{"formula": "ferroelectric o-phase (Pca21) ZrO2 (001) layer between two grounded W (110) contacts", "case": "8 cation planes thick, bcc W strained to fit the film, abrupt single-domain model, polarization counted from cubic fluorite, with 1/2 O added and 1/2 H added for each outermost cation at its top interface, polarized toward the top interface", "xc": "RPBE on r²SCAN+rVV10 geometries", "remark": "not checked against measurements", "ΔΦBn (top interface, vs. stoichiometric interface) [eV]": -0.55}
{"formula": "a shorted capacitor of wurtzite Al0.67Sc0.33N (0001) between Ti-ended TiN(111) electrodes", "case": "8 cation planes thick, ordered alloy with zigzag chains of the rarer cation, rock-salt TiN strained to fit the film, single domain, with In in place of all the outermost cations at its top interface, polarized toward the top interface", "xc": "PBEsol on r²SCAN+rVV10 geometries", "remark": "not checked against measurements; the electrode is strained by up to 5.6%; an interface reacted", "ΔΦBn (top interface, vs. stoichiometric interface) [eV]": -0.64}